compound & case & theory & min. d(Cl–Ru), adsorbate Cl to surface Ru [Å] \\
\hline
AlMe2Cl adsorbed on Ru(0001), with a quarter layer of O in hcp hollows (2×2) & coverage 0.99 per nm², intact & rev-vdW-DF2 & 2.45 \\